1. ZnPd2Y5 (space group I4/mcm): r2SCAN C11 75.2 GPa, C12 61.5 GPa, C13 52.1 GPa, C33 72.9 GPa, C44 22.6 GPa, C66 19.9 GPa